Computed values

| Formula | Space group | System | Method | Result |
|---|---|---|---|---|
| In4Sb3P | Pmm2 | - | r2SCAN+rVV10 | atomic volume 32.1 Å^3/atom |
| Hf2CN | R-3m | - | r²SCAN | ρ_calc 13.19 g/cm³; cohesive energy (E_coh) 7.84 eV/atom; density of states at the Fermi level 0.22 per eV per atom |
| beryllium manganese sulfide BeMn4S5 | P3m1 | - | r²SCAN | ρ_calc 3.25 g/cm³; decomposition energy (negative if stable) 58 meV/atom; cohesive energy (E_coh) 4.23 eV/atom |
| sodium silver sulfide NaAg3S2 | Fd-3m | - | r2SCAN+rVV10 | total magnetic moment per atom 0.00 Bohr magnetons per atom |
| NiCoO(PO4) | C2/c | - | r2SCAN+U | ρ_calc 4.50 g/cm³ |
| cesium chromium hydride CsCrH3 | P3121 | - | r²SCAN | atomic volume 15.9 Å^3/atom |
| Ba2SrWO6 | C2/m | - | HSE06 | computed lowest direct bandgap 4.47 eV |
| SrEu(CO3)2 | P3m1 | - | r²SCAN | ΔH_f -2.39 eV/atom |
| AgF3 (silver trifluoride) | P6122 | - | r²SCAN | atomic volume 14.1 Å^3/atom |
| potassium manganese palladium fluoride K2MnPdF6 | P21/c | - | HSE06 | largest local moment 4.19 μ_B; volume magnetization μ_0M 0.23 T; E(lowest non-FM order) − E(FM) 40 meV per magnetic atom |
| CaAlF5 (calcium pentafluoroaluminate) | Pnma | - | a learned potential, harmonic, on a structure that the potential relaxed and DFT didn't | wavenumber of the lowest-lying q = 0 optical phonon computed with an ML potential (negative for an unstable mode) 45 cm⁻¹; highest Γ-point phonon frequency without LO-TO splitting (machine-learning potential) 722 cm⁻¹; lowest phonon frequency at cell-doubling wavevectors from a machine-learning potential (negative if imaginary) 41 cm⁻¹; imaginary soft-mode frequency from an ML potential (most negative value, 0 if none) 0 cm⁻¹; upper limit of the phonon spectrum predicted by an ML potential 813 cm⁻¹; average phonon frequency from a machine-learning interatomic potential 331 cm⁻¹ |
| Ac2PdTe4 | P4/mmm | - | r2SCAN+rVV10 | total magnetic moment per atom 0.00 Bohr magnetons per atom |
| potassium silver antimonide K3Ag3Sb2 | R-3m | - | r2SCAN+rVV10 | energy liberated on incorporation of O2 6.00 eV per molecule; O2 uptake by weight in the first reaction step 3.5 % |
| BiThTiTaO8 | I-4 | - | HSE06 | computed lowest direct bandgap 4.94 eV; computed band gap with SOC 4.29 eV; ρ_calc 8.40 g/cm³; decomposition energy (negative if stable) 62 meV/atom |
| N2S4O4 | P-1 | non-spin-polarized | r2SCAN+D4 | ΔH_f -0.29 eV/atom |
| TiRhAs | F-43m | - | r²SCAN | ρ_calc 7.47 g/cm³; decomposition energy (negative if stable) -119 meV/atom; cohesive energy (E_coh) 5.34 eV/atom |
| AgMnP2Se6 | C2 | - | r2SCAN+rVV10 | largest local moment 4.08 μ_B; volume magnetization μ_0M 0.20 T; Fermi-level spin polarization magnitude 100 %; E(lowest non-FM order) − E(FM) 7 meV per magnetic atom |
| barium titanium rhenium oxide Ba2TiReO6 | P63mc | - | r²SCAN | atomic volume 13.8 Å^3/atom |
| nickel manganese chloride NiMn2Cl6 | P2/m | - | r2SCAN+U | ΔH_f -1.40 eV/atom |
| TlU2O6 | Fm-3m | - | r²SCAN | computed lowest direct bandgap 0.59 eV |
| Si3H3OBr7·2H2O | P1 | - | r²SCAN | ρ_calc 2.50 g/cm³; decomposition energy (negative if stable) 158 meV/atom; cohesive energy (E_coh) 3.31 eV/atom |
| intermetallic LiEuBi | Pnma | - | r2SCAN+rVV10 | total magnetic moment per atom 2.33 Bohr magnetons per atom |
| cobalt iron tin oxide CoFe2SnO6 | R3 | - | r2SCAN+U | atomic volume 10.8 Å^3/atom |
| thallium tantalum selenide TlTaSe3 | P63mc | - | HSEsol | ρ_calc 7.77 g/cm³; decomposition energy (negative if stable) 69 meV/atom |
| lithium thallium selenide LiTlSe2 | I-42d | - | HSE06 | computed band gap 1.64 eV |
| potassium barium niobium oxide KBa2Nb3O10 | I4mm | - | r²SCAN | ρ_calc 5.30 g/cm³; decomposition energy (negative if stable) 119 meV/atom; cohesive energy (E_coh) 6.23 eV/atom |
| lanthanum nickel silicide LaNi2Si5 | P4mm | - | r²SCAN | B_0 129 GPa |
| Ni6Zn2CN | P4/mmm | - | r²SCAN | total magnetic moment per atom 0.00 Bohr magnetons per atom |
| Sr6Sn2NH | Fm-3m | - | GGA-PBE | total magnetic moment per atom 0.00 Bohr magnetons per atom |
| Cs4SrBi2 | P42/mcm | - | r2SCAN+rVV10 | ρ_calc 5.02 g/cm³; decomposition energy (negative if stable) 7 meV/atom; cohesive energy (E_coh) 2.14 eV/atom |
| cesium silver bromide CsAgBr2 | Cmcm | - | HSE06 | computed band gap 3.32 eV |
| calcium lead iodide Ca2PbI6 | P42/m | - | r²SCAN | ΔH_f -1.48 eV/atom |